First-principles data

HSE06 hybrid DFT predicts that Zn2GeSiN4 [I-42m] has a calculated band gap of 3.2 eV.
HSE06 hybrid DFT gives CuMnCrO4 [No. 74] a calculated band gap of 0.2 eV.
HSE06 hybrid DFT predicts that MnZrS4 [P2/m] has a calculated band gap of 0.7 eV.
HSE06 hybrid DFT gives RbEuSb [P4/nmm] a calculated band gap of 1.6 eV.
HSE06 hybrid DFT predicts that CsCu2CoBr8 [P-1] has a calculated band gap of 0.0 eV.
HSE06 hybrid DFT gives Ca2YbSbBr3 [No. 123] a calculated band gap of 1.9 eV.
HSE06 hybrid DFT predicts that Sc2CO [No. 59] has a calculated band gap of 0.3 eV.
HSE06 hybrid DFT predicts that Li4NiSi2O7 [No. 1] has a calculated band gap of 4.7 eV.
HSE06 hybrid DFT predicts that Na2AsH [No. 107] has a calculated band gap of 1.7 eV.
HSE06 hybrid DFT gives C6H4B2O4 [Pbca] a calculated band gap of 4.8 eV.
HSE06 hybrid DFT predicts that NaInPaCl6 [P-31c] has a calculated band gap of 3.4 eV.
r2SCAN meta-GGA predicts that SrCaPd4 [No. 216] has a calculated band gap of 0.0 eV.